orthorhombic RuMgP (space group Pnma, orthorhombic) was studied in r2SCAN, quasi-harmonic to first order, where its average linear CTE at room temperature (r2SCAN) equals 9.8 10⁻⁶/K, its mean αL (r²SCAN, 300–1000 K) equals 10.7 10⁻⁶/K, its mode-averaged Grüneisen parameter at room temperature calculated with the r²SCAN functional equals 1.78 and its (∂P/∂T)_V at room temperature (r2SCAN) equals 4.52 MPa/K.
Within r2SCAN, quasi-harmonic to first order, Hf2Se (space group P63/mmc) is found to have an average linear CTE at room temperature (r2SCAN) of 7.4 10⁻⁶/K, a mean αL (r²SCAN, 300–1000 K) of 7.7 10⁻⁶/K, a mode-averaged Grüneisen parameter at room temperature calculated with the r²SCAN functional of 1.41 and a (∂P/∂T)_V at room temperature (r2SCAN) of 2.70 MPa/K.